C₅H₅Cs [Pnma, #62], p-type transport / HSE06 + spin-orbit coupling (remark: The holes are so heavy that they may hop rather than move in bands, which the calculation assumes) / Seebeck coefficient at 900 K and a carrier concentration of 1e+18 cm⁻³: 867 μV/K / Seebeck coefficient at 900 K and a carrier concentration of 1e+19 cm⁻³: 669 μV/K / Seebeck coefficient at 900 K and a carrier concentration of 1e+20 cm⁻³: 470 μV/K / Seebeck coefficient at 900 K and a carrier concentration of 1e+21 cm⁻³: 271 μV/K
Cu₂HgS₃SiTe [Cm, #8], n-type carriers / r2SCAN + spin-orbit coupling (remark: The undoped crystal's own electrons and holes change the coefficient by 10 μV/K or more up to 10¹⁸ per cm³ at 600 K and up to 10¹⁹ at 900 K, and the second set's often at heavier doping and lower temperature too. Those values hang on the gap, and on giving electrons and holes the same relaxation time. r2SCAN usually makes a gap too narrow. HSE06 gives these bands a gap of 1.21 eV) / Seebeck coefficient at 900 K and a carrier concentration of 1e+18 cm⁻³: -218 μV/K / Seebeck coefficient at 900 K and a carrier concentration of 1e+19 cm⁻³: -284 μV/K / Seebeck coefficient at 900 K and a carrier concentration of 1e+20 cm⁻³: -162 μV/K
NOS₂Y₃ [C2/m, #12], p-type transport / r2SCAN + spin-orbit coupling / Seebeck coefficient at 900 K and a carrier concentration of 1e+18 cm⁻³: 711 μV/K / Seebeck coefficient at 900 K and a carrier concentration of 1e+19 cm⁻³: 513 μV/K / Seebeck coefficient at 900 K and a carrier concentration of 1e+20 cm⁻³: 317 μV/K / Seebeck coefficient at 900 K and a carrier concentration of 1e+21 cm⁻³: 141 μV/K
Ba₃In₂O₅Te [P4/mmm, #123], n-type carriers / HSE06 + spin-orbit coupling / Seebeck coefficient at 900 K and a carrier concentration of 1e+18 cm⁻³: -189 μV/K / Seebeck coefficient at 900 K and a carrier concentration of 1e+19 cm⁻³: -228 μV/K / Seebeck coefficient at 900 K and a carrier concentration of 1e+20 cm⁻³: -95 μV/K
CaLa₂Te₄ [I4̄2d, #122], p-type transport / HSE06 + spin-orbit coupling / Seebeck coefficient at 900 K and a carrier concentration of 1e+18 cm⁻³: 637 μV/K / Seebeck coefficient at 900 K and a carrier concentration of 1e+19 cm⁻³: 440 μV/K / Seebeck coefficient at 900 K and a carrier concentration of 1e+20 cm⁻³: 252 μV/K / Seebeck coefficient at 900 K and a carrier concentration of 1e+21 cm⁻³: 99 μV/K
O₉S₂Zn₃ [Cmcm, #63], p-type transport / r2SCAN + spin-orbit coupling / Seebeck coefficient at 900 K and a carrier concentration of 1e+18 cm⁻³: 739 μV/K / Seebeck coefficient at 900 K and a carrier concentration of 1e+19 cm⁻³: 541 μV/K / Seebeck coefficient at 900 K and a carrier concentration of 1e+20 cm⁻³: 343 μV/K / Seebeck coefficient at 900 K and a carrier concentration of 1e+21 cm⁻³: 152 μV/K
AgH₄MoNS₄ [I4̄, #82], p-type transport / HSE06 + spin-orbit coupling / Seebeck coefficient at 900 K and a carrier concentration of 1e+18 cm⁻³: 801 μV/K / Seebeck coefficient at 900 K and a carrier concentration of 1e+19 cm⁻³: 603 μV/K / Seebeck coefficient at 900 K and a carrier concentration of 1e+20 cm⁻³: 405 μV/K / Seebeck coefficient at 900 K and a carrier concentration of 1e+21 cm⁻³: 207 μV/K
Se₂W [P6₃mc, #186], n-type carriers / HSE06 + spin-orbit coupling / Seebeck coefficient at 900 K and a carrier concentration of 1e+18 cm⁻³: -728 μV/K / Seebeck coefficient at 900 K and a carrier concentration of 1e+19 cm⁻³: -531 μV/K / Seebeck coefficient at 900 K and a carrier concentration of 1e+20 cm⁻³: -336 μV/K / Seebeck coefficient at 900 K and a carrier concentration of 1e+21 cm⁻³: -165 μV/K